Simulation summary

hybrid DFT (HSE06) predicts that a substitutional carbon impurity at the oxygen site next to a substitutional titanium impurity at the hafnium site (CO–TiHf) in ferroelectric orthorhombic HfO2 (charge +1, spin 1/2, on the O site with 3 Hf at a mean 2.10 Å, about C1 symmetry, nucleus: C with 1 O at 1.41 Å, 1 Ti at 1.94 Å and 1 Hf at 2.28 Å, part of the defect and with the most spin) (remark: this charge is never the stable one; the electron may be partly the host's own) has a principal ¹³C hyperfine value (smallest in size) of -0.57 MHz, a principal ¹³C hyperfine value (middle in size) of 11.3 MHz, a principal ¹³C hyperfine value (largest in size) of 172 MHz and a core-polarization part of the isotropic ¹³C hyperfine coupling of -66.4 MHz.

r2SCAN+rVV10//rev-vdW-DF2 predicts that the reaction Ru(CH2CHCHCH2)(CO)3* → Ru(CH2CHCHCH2)(CO)2* + CO* on Ru(0001) (remark: the same calculation in rev-vdW-DF2 missed its lab check; a ligand is bound by another atom than usual) has an activation barrier from the adsorbed reactant of 0.76 eV.

transition-state theory on r2SCAN+rVV10 gives one Cl2 molecule in amorphous phase of TiSi2O6 (at one cell's bottleneck, in a ring of 7 Si and 7 O atoms, centred 1.69 Å from the nearest atom of the undisturbed glass, closest contact Cl to O 2.75 Å) (remark: not checked against measurements; a learned potential made the glass; for the intact gas, which may also react with the glass; uncertain by an order of magnitude or more; a real film may be far more permeable) a log10 of the permeability in mol/(m s Pa) (that cell's, dilute gas, 200 °C) of -34.6, a log10 of the permeability in mol/(m s Pa) (that cell's, dilute gas, 400 °C) of -29.2 and a log10 of the permeability in mol/(m s Pa) (that cell's, dilute gas, 900 °C) of -23.6.

LAK on r2SCAN geometries gives Hf-doped rutile GeO2 (P42/mnm) with 6.25% of the Ge sites substituted (2.2×10²¹ cm⁻³) (non-SOC calculation, ordered array of neutral impurities, host at its undoped r2SCAN lattice constants) (remark: not checked against measurements) a mean energy of the second-lowest Hf d level in the conduction band (above the valence band edge) of 6.43 eV, a bottom of the second-lowest Hf d level in the conduction band (above the valence band edge) of 5.59 eV, a top of the second-lowest Hf d level in the conduction band (above the valence band edge) of 7.23 eV, a filling of the second-lowest Hf d level in the conduction band of 0.0 % and a share on Hf of the second-lowest Hf d level in the conduction band of 52 %.

r2SCAN-D4//ωB97X-D3(BJ) predicts that the gas-phase dissociative electron attachment e⁻ + P(OH)(OiPr)2 → P(OH)(OiPr) + OiPr⁻ (remark: not checked against measurements) has a thermochemical threshold energy at 0 K of 2.10 eV.

DFT-PBEsol predicts that Ca/Nb co-substituted wurtzite GaN with cation-site fractions of 8.33% Ca and 4.17% Nb (zero stress, one Ga42Ca4Nb2N48 special quasirandom structure (SQS), single-domain) (remark: not checked against measurements) has an elastic constant C11 of 290 GPa, an elastic constant C12 of 123 GPa, an elastic constant C13 of 104 GPa, an elastic constant C33 of 295 GPa and an elastic constant C44 of 77 GPa.

PBEsol on HSE06 geometries predicts that a sulfur substitutional next to interstitial hydrogen (S_{Si}–H_{i}) in diamond cubic Si in Fd-3m (charge 0, spin 1/2, about C3v symmetry, nucleus: Si with 4 Si at 2.35 to 2.36 Å, 3.86 Å from the atom with the most spin, mean of 3 alike) (remark: the cell is far too small for this state; the isotropic part lacks core polarization) has an isotropic ²⁹Si hyperfine coupling a of -21.3 MHz and an axial ²⁹Si hyperfine coupling b (A∥ = a + 2b) of -0.50 MHz.

harmonic transition-state theory on RPBE//rev-vdW-DF2 predicts that Al(CH3)3* → Al(CH3)2* + CH3* on the (110) face of NiAl, Al/Ni-terminated, with 3.2 PF3 nm⁻² preadsorbed (surface cell area 0.94 nm²) has a log10 of the backward rate constant in s⁻¹ (300 °C, per site at unit coverages) of 4.7 and a log10 of the reaction probability per collision from the gas (300 °C, if the layer doesn't block it) of -19.4.